{"formula": "dehydrated a-SiO2 surface carrying free OH groups (1.4 per nm²) alongside strained, exposed Si atoms", "case": "C atom (in C4H10O3P; bonded to 2 H and 2 C; C-C 1.52 Å) of reacted BuPO3H2 (split into C4H10O3P (on Si) and H (on O)), surface coverage 0.69 nm⁻²", "xc": "r2SCAN ΔSCF on r2SCAN+rVV10 geometries", "remark": "its lab check passed, but had no case like this; one small patch, and a learned potential made the glass; the surface is metastable, as it has a lower form; other products may be lower", "core-level C 1s binding energy (from the vacuum level of the adsorbate-free surface, calibrated to one measured line) [eV]": 290.71}
{"formula": "pristine ruthenium (0001) substrate", "case": "C atom (bonded to H, 2 C and Ru; one of 5 alike) of intact adsorbed (benzene)(1,3-cyclohexadiene)ruthenium, surface coverage 0.99 nm⁻²", "xc": "RPBE ΔSCF on r2SCAN+rVV10 geometries", "remark": "its lab check passed, but had no case like this; partly dissociated, with a bond stretched by over 18%; at best metastable, as a reacted form is lower", "core-level C 1s binding energy (from the Fermi level, calibrated to one measured line) [eV]": 284.16}